Calculated properties

Formula	System	Functional	Remark	La···O separation of the attacked centre and the leaving atom [Å]	Internuclear distance r between the attacked lanthanum and the oxygen of the attacking molecule [Å]	Distance between the attacking molecule's oxygen and the transferring hydrogen [Å]	Distance between the leaving-group oxygen and the transferring hydrogen [Å]
LaAlO₃ in non-crystalline form	reaction La-O + H2O → La-OH + H-O of one molecule with one La-O bond, at one 2.48 Å bond picked as typical, with the attacked La bonded to 8 O, and the leaving O to 4 La at angles of 94°, 98° and 147° to the bond, in the product	r2SCAN+rVV10	a learned potential made the glass; other bonds change too; the attacked bond doesn't fully break	2.64	2.53	3.49	0.98